1. V4Mo5Cr in P4/mmm: r²SCAN absorption of a small sphere in water (400 to 700 nm) 9.7 μm²/μm³, absorption of a small sphere in water (700 to 1350 nm) 3.8 μm²/μm³
2. SrCaRu2Ge2 in P4mm: r²SCAN colour CIELAB (L*) 71, colour CIELAB (a*) 2, colour CIELAB (b*) 4, colour CIELAB (C*) 5
3. Ag4Co2F9 in C2/c: r²SCAN+U mean Bader basin volume (Ag) 18.7 Å³, mean Bader basin volume (Co) 9.0 Å³, mean Bader basin volume (F) 13.2 Å³
4. PdGeTe4 in Cmc21: r²SCAN+rVV10 plasma frequency 1.51 eV, rms Fermi velocity 2.68 ×10⁵ m/s, resistivity times mean free path 67.6 ×10⁻¹⁶ Ω m², lowest plasma frequency 1.33 eV, highest plasma frequency 1.78 eV, resistivity times mean free path along best axis 55.8 ×10⁻¹⁶ Ω m²